{"compound": "perovskite CaTiO3/CaHfO3 (111) superlattice", "system": "alternating 3 and 1 cation planes, zero stress", "method": "r2SCAN+rVV10", "remark": "not checked against measurements", "E_form from 0.75 perovskite-type CaTiO3 and 0.25 perovskite-type CaHfO3 [meV per formula unit]": 48.3}